At the rev-vdW-DF2 level, SiOC(CH₃)(CHC(CH₃)(O))_ad → acac_ad + Si_ad on molybdenum (111) (acac: acetylacetonate) (remark: this method missed its lab check; the barrier may be too low, as DFT didn't follow the whole path) shows an activation barrier from the adsorbed reactant of 0.47 eV. At the RPBE//rev-vdW-DF2 level, the surface reaction BHOC(CH₃)(CHC(CH₃)(O))_ads → acac_ads + BH_ads on Ir(111) (acac: acetylacetonate) shows an activation barrier from the adsorbed reactant of 0.65 eV. At the optB88-vdW//rev-vdW-DF2 level, IrHF₅(ads) → IrF₅(ads) + H(ads) on IrAl(110) with mixed Al/Ir termination (remark: the same calculation in rev-vdW-DF2 missed its lab check) shows an activation barrier from the adsorbed reactant of 0.03 eV. At the r2SCAN+rVV10//rev-vdW-DF2 level, Ta(NH)Br₃* → Ta(HBr)NBr₂* on the N-terminated ε-TaN(101̄1) surface (remark: the same calculation in rev-vdW-DF2 missed its lab check; only an estimate, as no saddle converged) shows an activation barrier from the adsorbed reactant of 2.27 eV. According to r2SCAN+rVV10//rev-vdW-DF2, the reaction Ti(N(CH3)2)2(NH2)Cl2* → Ti(N(CH3)2)2(HCl)(NH)Cl* on N/Ti-terminated TiN(100) (remark: the same calculation in rev-vdW-DF2 missed its lab check; only an estimate, as no saddle converged) has an activation barrier from the adsorbed reactant of 1.65 eV. According to rev-vdW-DF2, the reaction Ru(dmbd)(CO)3* → Ru(dmbd)(CO)2* + CO* on Ru(0001) precovered with 7.5 NH per nm² (1.59 nm² cell, dmbd: 2,3-dimethylbutadiene) (remark: this method missed its lab check on clean surfaces' barriers) has an activation barrier from the adsorbed reactant of 0.14 eV, an energy of the transition state relative to the gas-phase reactant of -2.82 eV and an energy of the transition state less that on the clean surface, both relative to the gas of 0.75 eV. At the rev-vdW-DF2 level, bond scission in RhCl(PF₃)₂* to give RhCl(PF₃)* and PF₃* on Rh(111) with a pre-existing NH adlayer of density 5.7 nm⁻² (1.57 nm² cell) (remark: this method missed its lab check on clean surfaces' barriers; the barrier may be too high, as the path starts above the reactants' lowest state; an earlier saddle may be higher) shows an activation barrier from the adsorbed reactant of 0.66 eV, an energy of the transition state relative to the gas-phase reactant of -2.45 eV and an energy of the transition state less that on the clean surface, both relative to the gas of 0.75 eV. At the rev-vdW-DF2 level, *SiClCH₃ → *SiCH₃ + *Cl over Ni(111) (remark: this method missed its lab check) shows an activation barrier from the adsorbed reactant of 0.10 eV.